Computed values

Crystal	Symmetry	System	Theory	Calculated smallest direct gap [eV]
SiSn	P3m1	-0.5% biaxial strain in the (0001) plane	PBEsol	0.290
monoclinic HfZrGe2O8	P2, no. 3	(100)-plane biaxial strain: +0.5%	HSE06@PBE	5.489